Calculated properties

[PBEsol (partly with r2SCAN force constants) + T-matrix and Boltzmann transport] MgO (Fm-3m), P on O's site, neutral, 1 unpaired electron, 1e20 defects/cm³ (remark: the same calculation in r2SCAN missed its lab check; leaves out scattering by the defect's spin or reorientation; the change in the bonds probably reaches beyond the atoms calculated; sensitive to a small gap between the defect's levels): relative decrease in lattice thermal conductivity κL at 300 K = 41 %, defect-induced thermal resistivity at 300 K = 13 m K/kW